Compound	Space group	System	Functional	Remark	Result
Sn$_2$Te$_2$Se	Cmc2$_1$	keeping the Ge$_2$Te$_2$Se lattice	SG4	-	density of electronic states g(E) within roughly 0.2 eV on either side of the Fermi level 0.338 states/eV per atom
Ge$_3$Se$_2$S	Amm2	(001)-plane biaxial strain: +0.8%	HSE06	-	density of electronic states g(E) within roughly 0.2 eV on either side of the Fermi level 0.042 states/eV per atom
RuScCa$_2$O$_6$	C2/m	-	PBEsol	-	density of electronic states g(E) within roughly 0.2 eV on either side of the Fermi level 0.175 states/eV per atom; spin polarisation near the Fermi level 40.62 %; maximum atom-resolved spin moment 1.875 Bohr magnetons
InPd$_2$Hf	P4/mmm	-	PBEsol	-	density of electronic states g(E) within roughly 0.2 eV on either side of the Fermi level 0.507 states/eV per atom; avg. Fermi velocity v$_F$ 4.090 10⁵ m/s
CaCo5	P6/mmm	+3.6% shear strain between [11-20] and [1-100]	MGGAC	doubtful: the cells may be in different spin or electronic states, so their differences needn't come from the stated change	density of electronic states g(E) within roughly 0.2 eV on either side of the Fermi level 0.590 states/eV per atom; spin polarisation near the Fermi level -64.54 %; maximum atom-resolved spin moment 1.876 Bohr magnetons
NiCoCaSi$_2$	P4$_2$/mmc	-	PBEsol	-	density of electronic states g(E) within roughly 0.2 eV on either side of the Fermi level 0.701 states/eV per atom; Voigt–Reuss–Hill shear modulus 65.60 GPa; Young's modulus E in the Hill approximation 166.3 GPa; elastic constant C$_{11}$ 204.8 GPa; elastic constant C$_{12}$ 59.62 GPa; elastic constant C$_{13}$ 87.00 GPa
Hf3Nb2C4	C2/m	-	MS-B86bl	-	density of electronic states g(E) within roughly 0.2 eV on either side of the Fermi level 0.282 states/eV per atom
RuTiPb$_2$O$_6$	P4/mmm	-	vdW-DF-C09	-	density of electronic states g(E) within roughly 0.2 eV on either side of the Fermi level 0.395 states/eV per atom; spin polarisation near the Fermi level 12.30 %; maximum atom-resolved spin moment 0.269 Bohr magnetons
Ti$_3$TeSe	Cmcm	-	rev-vdW-DF2	doubtful	density of electronic states g(E) within roughly 0.2 eV on either side of the Fermi level 0.741 states/eV per atom
Zn2GeVP4	I-4	on the lattice of Zn2GeSiP4	PBEsol	-	density of electronic states g(E) within roughly 0.2 eV on either side of the Fermi level 0.296 states/eV per atom; spin polarisation near the Fermi level 72.04 %; maximum atom-resolved spin moment 0.832 Bohr magnetons
Ni$_2$TiSb	Fm-3m	keeping the ZrNi$_2$Sb lattice	LDA (VWN)	-	density of electronic states g(E) within roughly 0.2 eV on either side of the Fermi level 0.609 states/eV per atom; avg. Fermi velocity v$_F$ 3.700 10⁵ m/s; maximum atom-resolved spin moment 0.000 Bohr magnetons
Nb5Ir4Pd	P4/mmm	-2% uniaxial strain along [001]	PBEsol	-	density of electronic states g(E) within roughly 0.2 eV on either side of the Fermi level 0.803 states/eV per atom; E$_{strained}$ − E$_{unstrained}$ 6.930 meV per atom; uniaxial stress (+ tensile, − compressive) -6.838 GPa